Computed values

| Crystal | Space group | System | Method | Remark | Electronic DOS in a window of about ±0.2 eV centered on the Fermi energy [states/eV per atom] |
|---|---|---|---|---|---|
| Nb5CN4 | R-3m, No. 166 | 6 GPa | PBEsol | doubtful | 0.473 |